DFT results

LDA (VWN) predicts that B2NP (P-4m2, tetragonal) (+2% uniaxial strain along [001], other dimensions held) has a calculated smallest direct gap of 0.555 eV. GGA-PBEsol predicts that CaO2Sr (P4/mmm, tetragonal) (remark: without LO-TO splitting) has a highest optical phonon frequency at Γ of 378 1/cm.